{"formula": "LiTl3Mn2Cl9", "sg": "No. 164", "xc": "r²SCAN+U", "sizes of spin moments (with spin-orbit coupling, Mn) [μB]": 4.19, "net spin moment (with spin-orbit coupling) [μB per formula unit]": 9.00}
{"formula": "La21Mn8C12Sb7", "sg": "No. 225", "xc": "r2SCAN", "sizes of spin moments (with spin-orbit coupling, Mn) [μB]": 2.38}